DFT results

Q: What does HSE06 on r²SCAN geometries give for a Zn atom (bonded to 4 O at 1.90 to 2.06 Å) in low-density amorphous InGaZnO4 (5.53 g/cm³) (quenched structure 5, no defects) (remark: such values missed their lab check; a learned potential made the glass)?
A: The ⁶⁷Zn NMR quadrupolar coupling parameter C_Q is -22.6 MHz.

Q: What does r2SCAN give for a Zn atom (bonded to 4 O; 2.99 Å from the defect) at an O vacancy (charge 0; the missing O was bonded to 2 In and 2 Zn; nearest metals Zn at 1.5 Å, In at 1.9 Å, In at 2.4 Å, Zn at 2.6 Å and Zn at 3.0 Å) in a-InZnO (In:Zn = 1:3) (remark: such values missed their lab check; a learned potential made the glass; it may ionize in a larger cell; includes a lasting rearrangement of the glass)?
A: The ⁶⁷Zn NMR quadrupolar coupling parameter C_Q is -13.9 MHz and the η (EFG) is 0.75.

Q: What does r2SCAN give for a Zn atom (bonded to 4 O; 3.55 Å from the defect) at an O vacancy (charge 0; the missing O was bonded to 3 In and 1 Zn; nearest metals Zn at 1.5 Å, In at 2.0 Å, In at 2.4 Å, In at 2.7 Å and In at 3.4 Å) in In-Ga-Zn oxide (amorphous, 3:1:2 metal atomic ratio) (remark: such values missed their lab check; a learned potential made the glass; includes a lasting rearrangement of the glass)?
A: The ⁶⁷Zn NMR quadrupolar coupling parameter C_Q is -30.1 MHz and the η (EFG) is 0.80.

Task: estimate the HSE06 on r²SCAN geometries result for a Zn atom (bonded to 4 O; to 5 O without the defect; 2.69 Å from the defect) at interstitial H (charge +1; as a hydroxyl; nearest metals Zn at 2.4 Å, Zn at 2.4 Å, Zn at 2.6 Å, Zn at 2.7 Å and Zn at 2.7 Å) in a-InZnO (In:Zn = 1:5) (remark: such values missed their lab check; a learned potential made the glass).
Answer: ⁶⁷Zn NMR quadrupolar coupling parameter C_Q 23.9 MHz

Q: What does r²SCAN with semicore states give for a Zn atom (bonded to 4 O at 1.93 to 2.09 Å) in In-Ga-Zn oxide (amorphous, 1:3:6 metal atomic ratio) (quenched structure 2, no defects) (remark: such values missed their lab check; a learned potential made the glass)?
A: The ⁶⁷Zn NMR quadrupolar coupling parameter C_Q is 24.7 MHz.

Q: What does HSE06 on r²SCAN geometries give for a Zn atom (bonded to 4 O; 3.18 Å from the defect) at an O vacancy holding one H (charge +1; as H on metal; the missing O was bonded to 3 In and 1 Zn; nearest metals Zn at 2.0 Å, In at 2.2 Å, In at 2.2 Å, In at 2.7 Å and Zn at 3.3 Å) in a-InZnO (In:Zn = 1:1) (remark: such values missed their lab check; a learned potential made the glass)?
A: The ⁶⁷Zn NMR quadrupolar coupling parameter C_Q is -17.5 MHz.

Q: What does HSE06 on r²SCAN geometries give for a Zn atom (bonded to 4 O; 3.44 Å from the defect) at an O vacancy (charge +2; the missing O was bonded to 1 In and 3 Zn; nearest metals In at 2.1 Å, Zn at 2.3 Å, Zn at 2.5 Å, Zn at 2.8 Å and Ga at 3.4 Å) in In-Ga-Zn oxide (amorphous, 1:1:2 metal atomic ratio) (remark: such values missed their lab check; a learned potential made the glass)?
A: The ⁶⁷Zn NMR quadrupolar coupling parameter C_Q is 10.4 MHz.

Task: estimate the r2SCAN result for a Zn atom (bonded to 4 O at 1.95 to 2.33 Å) in a-GaZnO (Ga:Zn = 1:5) (quenched structure 2, no defects) (remark: such values missed their lab check; a learned potential made the glass).
Answer: ⁶⁷Zn NMR quadrupolar coupling parameter C_Q 31.5 MHz and η (EFG) 0.47

Q: What does r²SCAN with semicore states give for a Zn atom (bonded to 4 O at 1.94 to 2.07 Å) in In-Ga-Zn oxide (amorphous, 1:1:4 metal atomic ratio) (quenched structure 1, no defects) (remark: such values missed their lab check; a learned potential made the glass)?
A: The ⁶⁷Zn NMR quadrupolar coupling parameter C_Q is -22.7 MHz.

Q: What does LAK on r²SCAN geometries give for a Zn atom (bonded to 5 O; to 4 O without the defect; 3.64 Å from the defect) at an O vacancy (charge +2; the missing O was bonded to 1 In and 3 Zn; nearest metals Zn at 2.0 Å, In at 2.3 Å, Zn at 2.4 Å, Zn at 2.5 Å and In at 3.6 Å) in amorphous In-Ga-Zn oxide (In:Ga:Zn = 5:1:6) (remark: such values missed their lab check; a learned potential made the glass)?
A: The ⁶⁷Zn NMR quadrupolar coupling parameter C_Q is 15.0 MHz.

Task: estimate the HSE06 on r²SCAN geometries result for a Zn atom (bonded to 4 O; 3.76 Å from the defect) at interstitial H (charge +1; as a hydroxyl; nearest metals Ga at 2.5 Å, In at 2.6 Å, Zn at 2.7 Å, Ga at 2.9 Å and Ga at 3.3 Å) in In-Ga-Zn oxide (amorphous, 1:3:2 metal atomic ratio) (remark: such values missed their lab check; a learned potential made the glass; the sign means little, as η is near 1).
Answer: ⁶⁷Zn NMR quadrupolar coupling parameter C_Q -11.6 MHz

Task: estimate the r2SCAN result for a Zn atom (bonded to 4 O; 3.37 Å from the defect) at interstitial H (charge +1; as a hydroxyl; nearest metals Ga at 2.2 Å, Zn at 2.4 Å, Zn at 2.5 Å, Zn at 2.6 Å and Ga at 2.7 Å) in amorphous Ga-Zn oxide (Ga:Zn = 1:1) (remark: such values missed their lab check; a learned potential made the glass).
Answer: ⁶⁷Zn NMR quadrupolar coupling parameter C_Q 30.1 MHz and η (EFG) 0.48